{"compound": "InScYN3", "space_group": "#44", "method": "LDA", "CBM effective mass [mₑ]": 0.39}